Q: What does r²SCAN give for the LiLa3HfTiO9(10-14) surface (P3c1, no. 158)?
A: The γ_surf is 1.15 J/m².

Q: What does r²SCAN give for the TaNb4Fe4Ge4(100) surface (I4/m, no. 87)?
A: The γ_surf is 2.06 J/m².

Q: What does r²SCAN give for the Ti2P(210) surface (Pnma, no. 62)?
A: The γ_surf is 1.96 J/m².

Task: estimate the r²SCAN result for the (100) surface of Mn4Rh2Cu2N (I4/mmm).
Answer: γ_surf 1.68 J/m²

Task: estimate the r²SCAN result for the MnFe2N3(031) surface (Imm2, no. 44).
Answer: γ_surf 1.33 J/m²

Task: estimate the r²SCAN result for the Na4CdOF4(110) surface (P4/nmm, no. 129).
Answer: γ_surf 0.46 J/m²

Task: estimate the r²SCAN result for the (010) surface of LiAgF4 (C2/c).
Answer: γ_surf 0.23 J/m²

Q: What does r²SCAN give for the (331) surface of TaCo6Ga (Fm-3m)?
A: The γ_surf is 2.37 J/m².

Q: What does GGA-PBEsol give for the (100) surface of Rh2P (Fm-3m)?
A: The γ_surf is 2.19 J/m².

Q: What does r²SCAN give for the Nb2W3Mo4(01-16) surface (P-3m1, no. 164)?
A: The γ_surf is 3.30 J/m².

Q: What does r2SCAN+rVV10 give for the Cs9TaAs8I6(101) surface (P4, no. 75)?
A: The γ_surf is 0.19 J/m².

Task: estimate the r²SCAN result for the Mn3Ga(111) surface (Pm-3m, no. 221).
Answer: γ_surf 1.39 J/m²

Q: What does r²SCAN give for the BaAgCuTiSe4(100) surface (I-4, no. 82)?
A: The γ_surf is 0.26 J/m².

Task: estimate the r2SCAN+rVV10 result for the zinc-blende MnTe(111) surface (remark: may be polar).
Answer: γ_surf 0.58 J/m²

Q: What does r²SCAN give for the Mo4CH2(101) surface (Pbam, no. 55)?
A: The γ_surf is 2.56 J/m².

Q: What does r²SCAN give for the LuCr4Si2(120) surface (Pnnm, no. 58)?
A: The γ_surf is 1.87 J/m².

Q: What does r²SCAN give for the CsRbKAuPb3Sn(101) surface (Pc, no. 7)?
A: The γ_surf is 0.20 J/m².

Task: estimate the r²SCAN result for the Ag2NbSbO6(11-1) surface (C2/m, no. 12).
Answer: γ_surf 0.84 J/m²

Q: What does r²SCAN give for the Cr6Co3NiSi2C2(100) surface (Pmm2, no. 25)?
A: The γ_surf is 1.87 J/m².

Q: What does r²SCAN give for the CaBe5P4(21-30) surface (P63mc, no. 186)?
A: The γ_surf is 0.64 J/m².

Task: estimate the r2SCAN+U+rVV10 result for the (111) surface of FeBrCl2 (C2/c).
Answer: γ_surf 0.14 J/m²

Q: What does r²SCAN give for the Cs12Ag2S5(001) surface (I4/mmm, no. 139)?
A: The γ_surf is 0.28 J/m².

Q: What does r²SCAN give for the (001) surface of Cd3Cr9TeS15 (P1) (remark: may be polar)?
A: The γ_surf is 0.65 J/m².

Task: estimate the r2SCAN+rVV10 result for the Be2Sn2As3P(100) surface (C2, no. 5).
Answer: γ_surf 1.08 J/m²